Computed values

compound & space group & system & expt. & functional & calculated band-gap energy [eV] \\
\hline
B3 aluminum phosphide(110) slab & - & thickness t = 15.5 Å & bulk AlP (F-43m): band gap = 2.5 eV (0 K) & r²SCAN+D3(BJ) & 1.53 \\
LaYO3 & P3m1 & (11-20) surface, 3.8 Å film & - & HSE06@PBE & 4.33 \\